r2SCAN+rVV10 predicts that the cubic cadmium sulfide (100)/gallium arsenide (100) interface, coincidence cell 2 has a smallest cross-interface atomic separation of 2.40 angstrom.

r2SCAN+rVV10 gives the dicobalt boride (211)/LuMg(100) interface an ideal work of separation (W_sep) of 3.93 J/m2, a smallest cross-interface atomic separation of 2.52 angstrom and a contact potential difference Φ(Co2B) − Φ(LuMg) of 1.71 eV.

r2SCAN+rVV10 with HSE06 band edges predicts that indium fluoride (0001) covered by disilicon dinitride oxide (010) has a valence band offset ΔEv (positive if lower in InF3) of 3.70 eV and a conduction band offset ΔEc (positive if lower in InF3) of 3.92 eV.

r2SCAN+rVV10 gives the aluminum(100)/TiW(100) [bcc (100)] interface an ideal work of separation (W_sep) of 3.61 J/m2, a smallest cross-interface atomic separation of 2.61 angstrom and a contact potential difference Φ(Al) − Φ(TiW) of 0.588 eV.

r2SCAN+rVV10 predicts that Pnma AlO2H(100) on P42/mnm TiO2(110) has an ideal work of separation (W_sep) of 0.550 J/m2, a smallest cross-interface atomic separation of 2.04 angstrom and an interface dipole Δ of -0.971 eV.

r2SCAN+rVV10 predicts that Fm-3m BaS(100) on Fm-3m CaS(100) has an ideal work of separation (W_sep) of 0.380 J/m2, a smallest cross-interface atomic separation of 3.22 angstrom and an interface dipole Δ of -0.369 eV.

r2SCAN+rVV10 predicts that the RbTbS2(10-14)/calcium hexafluoroplatinate (01-12) interface has an ideal work of separation (W_sep) of 0.775 J/m2, a smallest cross-interface atomic separation of 2.26 angstrom and an interface dipole Δ of -1.08 eV.

r2SCAN+rVV10 with HSE06 band edges predicts that GST(0001) covered by silicon carbide (110) (F-43m) has a valence band offset ΔEv (positive if lower in Ge2Sb2Te5) of -1.20 eV and a conduction band offset ΔEc (positive if lower in Ge2Sb2Te5) of 0.689 eV.

r2SCAN+rVV10 predicts that P-3m1 PtS2(0001) on I4/mcm KN3(100) has an ideal work of separation (W_sep) of 0.276 J/m2, a smallest cross-interface atomic separation of 3.16 angstrom and an interface dipole Δ of 0.248 eV.

r2SCAN+rVV10 predicts that the BaAg5(11-21)/scandium diboride (11-20) interface has an ideal work of separation (W_sep) of 2.16 J/m2, a smallest cross-interface atomic separation of 2.21 angstrom and a contact potential difference Φ(BaAg5) − Φ(ScB2) of -0.462 eV.

r2SCAN meta-GGA gives an AuIr gate on a-Al2O3 (remark: a learned potential made the glass; this method failed a lab check: effective work function on HfO₂) an effective gate work function φm,eff of 4.97 eV.

r2SCAN+rVV10 gives the hexagonal gallium nitride (10-10)/tetragonal hafnium oxide (101) interface, coincidence cell 2 an ideal work of separation (W_sep) of 1.62 J/m2, a smallest cross-interface atomic separation of 1.92 angstrom and an interface dipole Δ of 0.190 eV.